DFT results

According to r²SCAN, the (100) surface of ZrPtSi (Pnma) (ending in Zr over Pt) has a direction-averaged surface stress (tensile positive) of -0.2 N/m. According to r²SCAN, the (0001) face of NiAs-type NbS (P6_3/mmc, No. 194) (terminated by a half-occupied layer of S over Nb) has a direction-averaged surface stress (tensile positive) of 1.8 N/m.